Computed values

Within r2SCAN+D3(BJ), MoTaS4 [No. 51] is found to have an electronic density of states near the Fermi level (within about 0.4 eV) of 0.432 states/eV per atom, a Voigt–Reuss–Hill shear modulus of 35.12 GPa, a VRH Young's modulus of 87.47 GPa and a ν (Hill average) of 0.245.
Within vdW-DF, AgPdSrBa [No. 5] is found to have an electronic density of states near the Fermi level (within about 0.4 eV) of 0.503 states/eV per atom.
A two-dimensional structure of Mo3Ta3S5NSe6 (well-separated dopants) was studied in DFT-r2SCAN, where its electronic density of states near the Fermi level (within about 0.4 eV) equals 0.465 states/eV per atom and its energy change ΔE on forming the pair from isolated defects equals -0.178 eV.
Ag2Mo5 [No. 139] was studied in MVS, where its electronic density of states near the Fermi level (within about 0.4 eV) equals 0.803 states/eV per atom.
The Bi_Ta defect (site 1 of 2) in 4Hb-TaSe2 [No. 194] (site fraction 1/16) was studied in rVV10 (remark: doubtful: the cells may differ in a second way, such as a distortion that only some of them made, so their differences needn't come from the stated change), where its electronic density of states near the Fermi level (within about 0.4 eV) equals 0.527 states/eV per atom.
Cr substituting for Mo in TaWMo2Se8 [P-6m2] (1 in 6) was studied in LAK, where its electronic density of states near the Fermi level (within about 0.4 eV) equals 0.199 states/eV per atom.
Within AM05, MgPt2In [P4/mmm] is found to have an electronic density of states near the Fermi level (within about 0.4 eV) of 0.304 states/eV per atom.
Within r2SCAN+SOC, 1T-VS2 [No. 164] is found to have an electronic density of states near the Fermi level (within about 0.4 eV) of 0.572 states/eV per atom, a maximum local spin moment of 1.152 Bohr magnetons and a largest orbital moment magnitude on any atom of 0.017 Bohr magnetons.
CuCaBaO3 [No. 12] was studied in DFT-r2SCAN, where its electronic density of states near the Fermi level (within about 0.4 eV) equals 0.124 states/eV per atom.
Within DFT-r2SCAN, the Sn_Pb defect in CrPbCs2Cl6 [No. 87] (site fraction 1/4) is found to have an electronic density of states near the Fermi level (within about 0.4 eV) of 0.202 states/eV per atom, a spin polarization near the Fermi level of 100 %, a net μ_spin per cell of 16 Bohr magnetons and a maximum local spin moment of 3.692 Bohr magnetons.
Au substituting for Pd (next to 3 Ca and 6 In) in CaPdIn [P31m] (1 in 9) was studied in r2SCAN+SOC, where its electronic density of states near the Fermi level (within about 0.4 eV) equals 0.464 states/eV per atom.
The Ni_Rh^{0} defect in NiRhNb6 [No. 200] (calculated in a cell of 32 atoms) was studied in SCAN, where its electronic density of states near the Fermi level (within about 0.4 eV) equals 0.934 states/eV per atom.